DFT results

We ran LAK + Boltzmann transport with a constant mean free path on Ir2 Y5 (C2/c) (r2SCAN structure, axes b < c < a) (remark: the same calculation in r2SCAN missed its lab check; a component's sign depends on the scattering that is assumed) and found that its direction-averaged ordinary low-field Hall coefficient RH at 295 K (negative for electrons) is -3.12 ×10⁻¹⁰ m³/C.

When a S_i center in Al1 N1 (in the lowest form on its migration path) is calculated with DFT-HSE06 (remark: depends on the cell's size; a rival form or path lies close; not checked against measurements), the trace of the relaxation volume tensor for q = -2, EF at the VBM is 21.3 Å^3 and the relaxation volume in charge state -2 with the Fermi level at the conduction band minimum is 7.3 Å^3.

We ran r²SCAN+rVV10 on the reaction O-H* + HfCl4 → O-HfCl3* + HCl at a full inhibitor layer of bis(dimethylamino)dimethylsilane (bound by SiMe2(NMe2)2 + H* → SiC4H12N* + C2H7N; 2.0 per nm²), less one molecule per cell, on a-TiO2 with a surface OH coverage of 4.1 per nm² (1.46 nm² cell) (remark: not checked against measurements; one patch of a glass that a learned potential made) and found that its E(separated products) − E(separated reactants) is -0.82 eV.

When the reaction [C2H3O2]* + TiCl4 → Cl* + [C2H3O2]TiCl3* at a full inhibitor layer of acetic acid (bound by AcOH → C2H3O2* + ½ H2; 5.6 per nm²) on clean TiN(100) (1.78 nm² cell) is calculated with optB88-vdW//r²SCAN+rVV10 (remark: not checked against measurements; an unconfirmed saddle; the adsorbed precursor is ionized, so this holds only at about one per cell), the reaction barrier from the adsorbed state is 0.54 eV.